DFT results

crystal, symmetry, case, functional, remark, result
amorphous HfAl2O5 network, -, "reaction Hf-O + H2 → Hf-H + H-O of one molecule with one Hf-O bond, one site chosen for a low-lying TS, d(Hf–O) = 1.93 Å, ∠Hf–O–Hf = 150°, 7 O on the attacked Hf, 2 Hf on the leaving O", r2SCAN on r2SCAN+rVV10 geometries, not checked against measurements; a learned potential made the glass; the search is unsure in glasses with a metal, energy of the molecule beside the bond before it reacts (relative to the free gas and the empty glass) 0.67 eV
BiSbTe3, P2/m, "indium dopant on an antimony site (InSb), ordered alloy, chemical potentials referenced to the elemental phases", rev-vdW-DF2 with HSE06 band edges, an unsure finite-size correction; not checked against measurements, formation energy with Fermi level in mid gap -0.25 eV; most stable charge with Fermi level in mid gap 0.00 e
bare β-Si3N4(10-10), -, "etch step *NH + HCl(g) → Cl (on 1 Si) + *NH-H (HCl splitting its H-Cl bond; once the site has reacted with 1 HCl), 1.32 nm² cell", HSE06-D3(BJ)//r2SCAN+rVV10, not checked against measurements; other bonds change too, reaction energy (from the separated reactants to the product) -4.18 eV
bare Ru(0001), -, "band of the scissor of CH2 bonded to C and Zn (one mode per cell) at the reacting site before the step ZnEt* → Zn* + Et* (earlier: ZnEt2 dissociates at its bond to Et), 1.0 nm² cell", DFT-PBEsol, such values missed their lab check in r2SCAN+rVV10, harmonic wavenumber 1373 cm-1